Computed values

We ran DFT (r2SCAN) on YSc2MgCu4 in R-3m and found that its states at the Fermi level is 0.60 per eV per atom.
When ScMgSn3 in Pbcm is calculated with DFT (r2SCAN), the states at the Fermi level is 0.45 per eV per atom.
When RbCr2SnO8 in C2/m is calculated with r2SCAN+U, the states at the Fermi level is 0.24 per eV per atom.
When Pd2PtSe6 in C2/m is calculated with r2SCAN+rVV10, the states at the Fermi level is 0.11 per eV per atom.
When Pd4BiAs3 in Imm2 is calculated with DFT (r2SCAN), the states at the Fermi level is 0.42 per eV per atom.
We ran DFT (r2SCAN) on Ba8PdGa2 in C2/m and found that its states at the Fermi level is 0.60 per eV per atom.
We ran r2SCAN+rVV10 on Au2P2S6 in C2/m and found that its states at the Fermi level is 0.13 per eV per atom.
When V4Cr5Al in P4/mmm is calculated with DFT (r2SCAN), the states at the Fermi level is 0.82 per eV per atom.
We ran DFT (r2SCAN) on Y2CoRhZn in Imm2 and found that its states at the Fermi level is 0.48 per eV per atom.
We ran DFT (r2SCAN) on YNiPdGe2 in I-4m2 and found that its states at the Fermi level is 0.58 per eV per atom.
When V3W2O12 in Pbcn is calculated with r2SCAN+U, the states at the Fermi level is 0.15 per eV per atom.
We ran DFT (r2SCAN) on Mg2Cu2Al in Immm and found that its states at the Fermi level is 0.29 per eV per atom.
We ran DFT (r2SCAN) on Sc3Te in Pnma and found that its states at the Fermi level is 0.39 per eV per atom.
When Ba3Pd4Ge4 in Immm is calculated with DFT (r2SCAN), the states at the Fermi level is 0.51 per eV per atom.
When Ag3Cd4 in Immm is calculated with DFT (r2SCAN), the states at the Fermi level is 0.24 per eV per atom.
We ran DFT (r2SCAN) on FeNi in Pmmn and found that its states at the Fermi level is 0.68 per eV per atom.